Computed values

When HgCdZn2O4 (P3m1) is calculated with PET-OMat-S (machine-learned potential), the elastic constant C44 is 19.36 GPa, the Poisson's ratio (Hill average) is 0.382, the longitudinal speed of sound in a polycrystal is 4.307 km/s, the transverse speed of sound in a polycrystal is 1.882 km/s and the elastic Debye temperature is 257.4 K.